Calculated properties

La4BiS7 (space group P-4m2) was studied in HSE06, where its volume equals 23.9 Å^3/atom. BeHgC$_2$N$_4$ (space group C222) was studied in mBEEF, where its volume equals 13.2 Å^3/atom.